{"compound": "bare NiSi(010), in the setting Pnma, whose b is the shortest axis", "system": "Cl atom (bonded to Si of the surface) of reacted SiCl2 (split into ClSi (on Ni and Si) and Cl (on Si)), coverage 0.89 per nm²", "method": "RPBE ΔSCF on r2SCAN+rVV10 geometries", "remark": "not checked against measurements; the thin slab distorts; the surface is metastable, as it has a lower form; other products may be lower", "ΔBE(Cl 2p3/2) vs. Cl bonded to Si in SiCl₂(g) (adsorbate-free surface work function Φ added) [eV]": -2.92}
{"compound": "Σ37 (43-70)[0001] symmetric tilt grain boundary in hcp Ru", "method": "r²SCAN", "remark": "not checked against measurements", "perfect-crystal cleavage energy for the planes of the boundary [J/m²]": 7.00}
{"compound": "a-Ta₃N₅", "system": "reaction Ta-N + H2O → Ta-OH + H-N of one molecule with one Ta-N bond, at one 1.93 Å bond picked for a low transition state and for a low product, with the attacked Ta bonded to 6 N, and the leaving N to 2 Ta at an angle of 145° to the bond, at the transition state", "method": "r2SCAN+rVV10", "remark": "a learned potential made the glass; other bonds change too; the attacked bond doesn't fully break", "Bader charge on the attacked Ta atom [e]": 2.62, "Bader charge of the leaving nitrogen [e]": -1.40, "QTAIM charge of the molecule's O atom [e]": -1.29, "transferred-H Bader charge [e]": 0.58}
{"compound": "a-SiO₂", "system": "one triplet O2 molecule, at one cell's bottleneck, in a ring of 7 Si and 7 O atoms, centred 2.1 Å from the nearest atom of the undisturbed glass, closest contact O to O 2.59 Å, at the transition state", "method": "r2SCAN+rVV10", "remark": "a learned potential made the glass; the search can miss sites where the gas takes an electron or reacts", "maximum guest harmonic frequency in the frozen-host approximation [cm⁻¹]": 1610, "2nd highest harmonic frequency of the guest (host atoms fixed) [cm⁻¹]": 250, "harmonic vibrational frequency of the guest's 3rd highest mode with the glass atoms frozen [cm⁻¹]": 220, "rigid-host harmonic frequency ω of guest mode 4 (in descending order of frequency) [cm⁻¹]": 160, "rigid-host harmonic frequency ω of guest mode 5 (in descending order of frequency) [cm⁻¹]": 160}
{"compound": "InGaZnO₄ (amorphous, low density, 5.53 g/cm³)", "system": "Zn atom (bonded to 4 O at 1.92 to 2.25 Å), defect-free, melt-quenched sample 6", "method": "r²SCAN", "remark": "such values missed their lab check; a learned potential made the glass", "⁶⁷Zn quadrupolar coupling constant C_Q [MHz]": 29.0, "EFG tensor asymmetry": 0.83}
{"compound": "homolytic cleavage of the Pb–Cl bond in gaseous PbCl", "method": "PBE0-D3(BJ)//ωB97X-D3(BJ)", "remark": "not checked against measurements; an atom's spin-orbit lowering may be too small", "bond strength (BDE, 0 K) [eV]": 3.31}
{"compound": "gaseous Mn(OAc)2", "system": "name: bis(acetato)manganese", "method": "ωB97X-D3(BJ)", "zero-point energy [eV]": 2.797}
{"compound": "PbCl₂ + Cl channel of gas-phase PbCl₃ dissociation", "method": "r2SCAN-D4//ωB97X-D3(BJ)", "remark": "not checked against measurements", "bond strength (BDE, 0 K) [eV]": 1.28}
{"compound": "Ge–Te bond cleavage in GeH₂(OH)-TeGeH₃ (a cluster model of GeTe) by OH⁻ in aqueous solution", "system": "3 extra explicit H2O, [etchant] = 1 M, direct route, no adduct", "method": "PBE0-D3(BJ)/SMD//B3LYP-D4", "remark": "this method missed its lab check; the change with temperature is unreliable", "log10 k (Eyring, per bond, k in s⁻¹, 80 °C, 1 M etchant)": 4.1}
{"compound": "O-site N with added H close to the a-HfO₂/a-InGa₃Zn₂O₈ interface", "system": "6.4 Å deep in a-InGa₃Zn₂O₈, measured from interface 1", "method": "HSE", "remark": "one site in one model; the passivant doesn't stay bonded at the defect; its depth differs with its charge; not checked against measurements", "binding energy of H relative to a free H atom (positive if bound), charge state +1 before and after binding [eV]": 4.10}
{"compound": "reaction Mo(CH2CHCH2)Cp(CO)2* → MoCp(CO)2* + CH2CHCH2* on Mo(110) precovered with 1.1 (Cp) per nm²", "system": "supercell area of 1.75 nm²", "method": "RPBE//rev-vdW-DF2", "remark": "it may split as it lands; the saddle has no imaginary mode on a rigid slab", "barrier height from the adsorbed reactant to the transition state [eV]": 0.03}
{"compound": "gadolinium- and tantalum-doped TiO₂ anatase (1 Gd and 1 Ta in place of titanium in 8 formula units)", "system": "most stable configuration found, cell and ions fully relaxed, P1 symmetry, ideal anatase axes (a ≤ b), single-domain response at fixed strain, T = 0 K", "method": "r2SCAN+rVV10 with PBEsol's Born charges and ε∞", "remark": "this method missed its lab check; a very soft mode makes the permittivity uncertain along one axis; the cell is polar, so this may be a frozen ferroelectric's response", "mean zero-frequency dielectric permittivity ε(0)": 43.7, "static dielectric constant ε_0 in the a direction": 50.9, "b-axis static dielectric constant": 56.8, "zero-frequency relative permittivity for E ∥ c": 23.5}
{"compound": "Si dangling bond (backed by two Ge and one Si) with added Br near the interface of HfO2/SiO2 on Si0.75Ge0.25(001) strained to Si", "system": "in Si₀.₇₅Ge₀.₂₅, 0.6 Å from interface 4 (lower (001) face of Si₀.₇₅Ge₀.₂₅, against SiO₂)", "method": "HISS", "remark": "one site in one model; shallow levels aren't counted; a lower structure may be missing", "stable charge state q for E_F anywhere in the Si₀.₇₅Ge₀.₂₅ band gap [e]": 0.00}
{"compound": "4H-SiC", "system": "Ga_C center, 4H, hex. C site, net charge -1, 1E+20 defects/cc, excl. free-carrier scattering, orientation avg.", "method": "PBEsol (partly with r2SCAN force constants) + T-matrix and Boltzmann transport", "remark": "the same calculation in r2SCAN missed its lab check on dopants that give free carriers; the defect's scattering is probably a little low", "κ_ph at 300 K for a 20 nm phonon-boundary scattering length [W/mK]": 23.2, "κ_ph at 300 K for a 100 nm phonon-boundary scattering length [W/mK]": 47.0, "κ_ph at 300 K for a 1000 nm phonon-boundary scattering length [W/mK]": 78.6}
{"compound": "W_3/ML-MoTe₂ (ML = monolayer)", "system": "lowest-energy structure found, unreacted with the surface", "method": "rev-vdW-DF2", "remark": "the same calculation in r2SCAN+rVV10 missed its lab check; the flat form isn't level", "energy per atom relative to the bulk metal [eV]": 4.28, "average binding energy per atom of the supported cluster, free-atom reference (positive = bound) [eV]": 4.45}
{"compound": "the gas-phase reaction [Zn(NH2)2]2 → 2 Zn(NH2)2", "method": "a collision-limit estimate on ωB97M(2)//PBE0-D3(BJ)", "remark": "not checked against measurements", "log10 of the upper limit to the high-pressure-limit rate constant (s⁻¹) at 200 °C": 3.3, "log10 of the upper limit to the high-pressure-limit rate constant (s⁻¹) at 300 °C": 6.1, "log10 of the upper limit to the high-pressure-limit rate constant (s⁻¹) at 400 °C": 8.0}
{"compound": "wurtzite ZnO", "space_group": "P63mc", "system": "Si on Zn's site next to a vacancy of Zn, in its lowest form at each charge", "method": "DD-r2SCAN", "remark": "not checked against measurements", "minimum eigenvalue of the elastic dipole tensor P(q = +2), electron chemical potential at the VBM (positive for a defect that expands the host) [eV]": 2.0, "elastic dipole tensor, middle principal component, q = +2, E_F at VBM, positive if the defect expands the lattice [eV]": 3.8, "most positive principal value of the elastic dipole tensor for charge state +2, Fermi level pinned at the VBM (positive for an expansive defect) [eV]": 5.8}
{"compound": "amorphous Si3N4 with 4.3 NH2 and 4.3 NH per nm², carrying the product of Mo(PhEt)2 → Mo(PhEt)* + PhEt", "system": "H2 adsorbed, 1.16 nm² cell, gas at 10 Pa", "method": "transition-state theory on r2SCAN+rVV10", "remark": "not checked against measurements; one patch of a glass that a learned potential made; the precursor's own reaction is doubtful; the slab has a lower form", "common logarithm of the fraction of sites occupied by the intact molecule at equilibrium at 250 °C, disregarding reactions": -7.8}
{"compound": "gas-phase dissociative electron attachment e⁻ + CuCp(OH) → Cu(OH) + Cp⁻", "method": "B2GP-PLYP-D3(BJ)//ωB97X-D3(BJ)", "remark": "not checked against measurements; the double hybrid and the other functionals disagree", "0 K thermochemical threshold energy [eV]": -0.43}
{"compound": "bare W(110)", "system": "reaction Mo(CO)6 → Mo(CO)5* + CO* at a full inhibitor layer of butyltrihydroxysilane (bound by Si(nBu)(OH)3 → SiC4H11O3* + ½ H2; 5.4 per nm²), 1.48 nm² cell, gas at 10 Pa", "method": "transition-state theory on r2SCAN+rVV10", "remark": "not checked against measurements; a structure isn't fully relaxed; from a constrained structure, not a true saddle; the inhibitors move aside, over an unknown barrier; with estimated vibrations", "log10 of the prefactor of the reaction from the adsorbed state in s⁻¹ at 250 °C": 10.0, "log10 of the surface reaction rate constant relative to the adsorbed state, k in s⁻¹, T = 250 °C": -66.5}
{"compound": "the gas-phase ligand exchange Mo(N(CH3)2)4 + BH3 → MoH(N(CH3)2)3 + BH2N(CH3)2", "method": "ωB97M-V//ωB97X-D3(BJ)", "remark": "not checked against measurements", "singlet TS enthalpy at 298 K with respect to the isolated reactants (step 2 of 2) [kJ mol⁻¹]": -93.4}
{"compound": "a 3-atom Mo cluster on hydroxylated monoclinic HfO2(-111), with 2.3 terminal OH and 2.3 bridging OH per nm²", "system": "unreacted with the surface", "method": "rev-vdW-DF2", "remark": "the same calculation in r2SCAN+rVV10 missed its lab check; may include a change of the surface itself", "energy of the heaped or upright form less the flat-lying form [eV]": 0.53}
{"compound": "MoI₄ on Si-terminated hexagonal MoSi₂(101̄1)", "method": "r2SCAN+rVV10//rev-vdW-DF2", "remark": "the same calculation in rev-vdW-DF2 missed its lab check; the surface itself rearranges", "adsorption energy ΔE_ads (exothermic negative) [eV]": -3.66, "E_form (ref. Mo(s), HI(g), H₂(g)) [eV]": -5.01}
{"compound": "an O vacancy with added NH near the interface of amorphous SiO2 on amorphous InGaZnO4 (model 2)", "system": "1.3 Å into the amorphous InGaZnO4 from interface 2", "method": "HISS", "remark": "one site in one model; a metastable level in HSE06; the same calculation in HSE06 missed its lab check", "defect level (+1/0) above E_V of a-InGaZnO₄ [eV]": 1.50}
{"compound": "GaN", "space_group": "No. 186", "system": "ordered alloy with aluminum at a site fraction x = 1/8 on the gallium sublattice, wurtzite phase, neutral Ga₇AlN₈ cell with P3m1 symmetry, sheared on the (101̄0) plane in the [1̄21̄0] direction, all other stresses relaxed to zero", "method": "r²SCAN", "strain energy at 21% shear strain [meV per atom]": 162.0, "strain energy at 24.5% shear strain [meV per atom]": 211.7, "strain energy at 28% shear strain [meV per atom]": 263.5, "strain energy at 31.5% shear strain [meV per atom]": 314.7}
{"compound": "slab of Si(111) whose top-layer atoms are each capped with one H", "system": "etch step H2O2(g) → H2O (near the surface, with no covalent bond to it) + O (on a further Si and a further H), with the surface's Si-H parted (the first reaction of H2O2 near the Si-Si back bond of (*Si)Si(OH)3; once the site has reacted with 2 H2O), cell area 1.15 nm²", "method": "HSE06-D3(BJ)//r2SCAN+rVV10", "remark": "its k-points omit Γ, so the gap may be too wide", "computed E_gap (thin slab, incl. surface states, before reaction) [eV]": 1.93, "slab HOMO energy vs. vacuum before the reaction step [eV]": -5.13, "lowest unoccupied level of the slab relative to the vacuum level before reaction [eV]": -3.20, "computed gap between the highest occupied and lowest unoccupied levels of the thin slab at the TS, including surface states [eV]": 1.64, "computed post-reaction thin-slab bandgap (products adsorbed, surface states included) [eV]": 1.92}
{"compound": "ZrB2", "space_group": "P6/mmm", "system": "AlB2-type structure, in shear on (0001) along [2-1-10], other stresses relaxed", "method": "GGA-PBEsol", "remark": "not checked against measurements; in r2SCAN an instability sets in before the peak", "engineering shear strain γ at the ideal shear strength [%]": 28}
{"compound": "amorphous gallium-zinc oxide (2:1 Ga:Zn)", "system": "O atom (bonded to 2 Ga and 1 Zn; 2.92 Å from the defect) at interstitial H (charge -1; as H on metal; nearest metals Zn at 1.7 Å, Zn at 1.8 Å, Zn at 1.9 Å, Ga at 3.1 Å and Ga at 3.5 Å)", "method": "r²SCAN", "remark": "not checked against measurements; a learned potential made the glass; usually not the lowest form at this charge; includes a lasting rearrangement of the glass; without the cell's charged background, about 0.2 eV higher per unit of positive charge; with the core hole its sign may differ", "O 1s XPS binding energy shift (initial-state approximation) referenced to the mean of all O sites in the defect-free film [eV]": -0.23, "initial-state O 1s core-level shift (CLS) from the same atom's binding energy in the pristine structure [eV]": 0.33}
{"compound": "amorphous indium-gallium oxide (1:1 In:Ga)", "system": "O atom (bonded to 2 In and 2 Ga; to 2 In and 1 Ga without the defect; 3.44 Å from the defect) at an O vacancy holding one H (charge -1; as H on metal; the missing O was bonded to 1 In and 2 Ga; nearest metals In at 1.5 Å, Ga at 1.7 Å, Ga at 2.7 Å, Ga at 3.5 Å and In at 3.7 Å)", "method": "r²SCAN", "remark": "such values missed their lab check; a learned potential made the glass; metals trap two of the electrons, and in HSE06 such forms are almost never as stable as charge +1", "C_Q (e²qQ/h) of ¹⁷O [MHz]": -2.31, "EFG tensor asymmetry": 0.56}
{"compound": "Se/h-BN (one atom on a pristine free-standing monolayer)", "system": "at the transition state for permeation", "method": "r2SCAN+rVV10", "remark": "bonds of the sheet break open", "ΔE_def of the membrane [eV]": 11.94, "total magnetic moment μ_tot (spin contribution) [μB]": 0.00}
{"compound": "Al self-adatom on fcc Al(210)", "system": "ideal unreconstructed surface, larger cell, N_sites = 180", "method": "r²SCAN", "remark": "not checked against measurements; this ideal face wouldn't be stable in equilibrium", "energy of formation, E_f, measured from the bulk [eV]": -0.03}
{"compound": "gaseous Ni(dmap)⁺", "system": "cation of: (1-dimethylamino-2-propoxo)nickel", "method": "ωB97M-V//ωB97X-D3(BJ)", "spin multiplicity of the ground state": 3}